Simulation summary

LAK on r2SCAN geometries run on a-InGaZnO4 obtained at a quenching rate of 270 K ps⁻¹, O atom (bonded to 1 In and 2 Ga; 3.17 Å from the defect) at an O vacancy holding one H (charge -1; as H on metal; the missing O was bonded to 2 In and 2 Ga; nearest metals Ga at 1.8 Å, Ga at 2.3 Å, In at 2.5 Å, Zn at 3.4 Å and In at 3.5 Å) (remark: such values missed their lab check; a learned potential made the glass; the structure isn't a minimum in HSE06; it may ionize in a larger cell; metals trap two of the electrons, and in HSE06 such forms are almost never as stable as charge +1; includes a lasting rearrangement of the glass) finished: electric quadrupole coupling constant C_Q of the O-17 nucleus = 5.81 MHz
HSE06 on r2SCAN geometries run on amorphous mixed oxide of indium, gallium and zinc in the atomic proportions 1:3:6, O atom (bonded to 1 Ga and 3 Zn at 1.90 to 2.04 Å), pristine, quenched model 3 (remark: such values missed their lab check; a learned potential made the glass) finished: electric quadrupole coupling constant C_Q of the O-17 nucleus = -2.33 MHz